Compound & System & Method & Remark & Result \\
\hline
reaction MoH2Cp2* → MoHCp2* + H* on Mo(110) precovered with 4.6 H per nm² & 1.75 nm² cell & RPBE//rev-vdW-DF2 & an adsorbate's ring lies on the surface, and has nearly left its metal & E_a from the adsorbed reactant 0.15 eV \\
the reaction N2H4* → NH2NH* + H* on Ir(211) precovered with 9.1 NH per nm² & 1.09 nm² cell & r2SCAN+rVV10//rev-vdW-DF2 & the same calculation in rev-vdW-DF2 missed its lab check on clean surfaces' barriers; the layer rearranges into a higher form than its reference, and a lower one may exist & E_a from the adsorbed reactant 1.48 eV; activation barrier for the back reaction starting from separately adsorbed products 1.17 eV; change in apparent activation energy relative to the clean surface, both measured from the gas phase 1.62 eV \\
elementary step CH3CH(CH3)OH* → CH3CH(CH2)OH* + H* on F-covered Rh(111) with 9.9 preadsorbed F atoms per nm² & 1.01 nm² cell & optB88-vdW//rev-vdW-DF2 & the same calculation in rev-vdW-DF2 missed its lab check on clean surfaces' barriers & E_a from the adsorbed reactant 0.88 eV; change in apparent activation energy relative to the clean surface, both measured from the gas phase -0.72 eV \\
Ru(acac)2(CO)2* ⟶ Ru(acac)2(CO)* + CO* over Ru(0001) at a precoverage of 12.6 Si nm⁻² & 1.59 nm² cell, acac: acetylacetonate & rev-vdW-DF2 & this method missed its lab check on clean surfaces' barriers; the surface itself rearranges; an adsorbed state may be short-lived; the layer has a lower arrangement that the search missed; the search may have missed a lower arrangement of the layer; DFT didn't follow the whole path & E_a from the adsorbed reactant 1.03 eV \\
the reaction Ru(CH3CH(CH2)CH3)Cl(CO)3* → Ru(CH3C(CH2)CH3)Cl(CO)3* + H* on Al/Ru-terminated RuAl(110) & - & optB88-vdW//rev-vdW-DF2 & the same calculation in rev-vdW-DF2 missed its lab check; a ligand is bound by another atom than usual & E_a from the adsorbed reactant 1.22 eV \\
reaction Al(CH3CH(CH2)CH3)(Me-amd)* → Al(Me-amd)* + CH3CH(CH2)CH3* on Al-terminated NiAl(100) & Me-amd: N,N'-dimethylacetamidinate & RPBE//rev-vdW-DF2 & - & E_a from the adsorbed reactant 1.67 eV \\